When NaAgBi [P-6m2] is calculated with r2SCAN+rVV10, the formation energy is -0.2 eV/atom. We ran PBE on EuSn3 [Pm-3m, No. 221] and found that its formation energy is -0.5 eV/atom. In the lab, it shows a formation enthalpy of -50.48 kcal/mol (AuCu3 type). We ran r2SCAN+rVV10 on PbO [Ibam] and found that its formation energy is -1.3 eV/atom. When PbO (litharge, P4/nmm) is measured, the formation enthalpy is -219.4 kJ/mol (298.15 K). We ran r²SCAN on OsInGa2 [P21/c] and found that its formation energy is -0.2 eV/atom. We ran PBE on thortveitite (Sc2Si2O7) and found that its formation energy is -3.2 eV/atom. When K2NaAuH5 [I4/mcm] is calculated with r²SCAN, the formation energy is -0.2 eV/atom. When K3Sc(O2)3 [P63/m, No. 176] is calculated with r²SCAN, the formation energy is -1.6 eV/atom. We ran r2SCAN+D4 on Mo3Te3S [R-3] and found that its formation energy is -0.4 eV/atom. When Li3NbO4 [P2/c, No. 13] is calculated with HSE06, the formation energy is -2.5 eV/atom. We ran r²SCAN on ordered Ga0.5Al0.5GeTe [P-3m1, No. 164] and found that its formation energy is -0.3 eV/atom. We ran r²SCAN on K3LuSb2 [Ibam, No. 72] and found that its formation energy is -0.8 eV/atom. When Tl3ScF6 [P21/c, No. 14] is calculated with r²SCAN, the formation energy is -2.9 eV/atom.